Calculated properties

karrooite (MgTi2O5) [Cmcm], In substituting for Mg, 1 in 6 | r²SCAN | unit cell dimension a: 3.740 Å | lattice constant b: 9.770 Å | lattice constant c: 10.10 Å | ⟨d⟩ from the doped site to its 6 NNs: 2.140 Å | volumetric strain based on volume per atom: 1.660 %